double perovskite Pr₂MgIrO₆ was studied in r2SCAN shifted to the HSE06 gap, where its n(589 nm) at 20° from c equals 0.49, its index of refraction along b at a wavelength of 589 nm equals 0.73 and its n(589 nm) at 16° from the a axis equals 1.26. Within r2SCAN shifted to the HSE06 gap, K₃Li₂IO₆ (space group C2/m) is found to have a refractive index at 589 nm for light polarized almost perpendicular to the bc plane of 1.64, a n(589 nm) at 3° from c of 1.66 and an index of refraction along b at a wavelength of 589 nm of 1.66. La2Hf2O5Te2 (space group I4/mmm) was studied in r2SCAN shifted to the HSE06 gap + spin-orbit coupling, where its RI at 589 nm (polarization ⊥ c) equals 2.76 and its refractive index for 589 nm light polarised parallel to the c-axis equals 2.63. NiTeF₆ (space group R3̄) was studied in r2SCAN+U shifted to the HSE06 gap, where its RI at 589 nm (polarization ⊥ c) equals 1.75 and its refractive index for 589 nm light polarised parallel to the c-axis equals 1.76. InGa4Te7 (space group Pmn21) was studied in r2SCAN+rVV10 shifted to the HSE06 gap, where its refractive index along the a axis at 589 nm equals 3.27, its index of refraction along b at a wavelength of 589 nm equals 3.15 and its refractive index for 589 nm light polarised parallel to the c-axis equals 3.32. Ca3GaN3 (space group P21/c) was studied in r2SCAN shifted to the HSE06 gap, where its n(589 nm) at 32° from c equals 2.40, its n(589 nm) at 36° from the a axis equals 2.43 and its index of refraction along b at a wavelength of 589 nm equals 2.43. Within r2SCAN+rVV10 shifted to the HSE06 gap, CsEuAsS₃ (space group P2₁/c) is found to have a refractive index at 589 nm for light polarized almost perpendicular to the bc plane of 2.43, a n(589 nm) at 7° from c of 2.74 and an index of refraction along b at a wavelength of 589 nm of 2.84. FeAl₂Se₃S (space group P1) was studied in r2SCAN shifted to the HSE06 gap, where its n(589 nm) at 36° from c equals 2.23, its n(589 nm) at 58° from c equals 2.24 and its n(589 nm) at 31° from the a axis equals 2.25.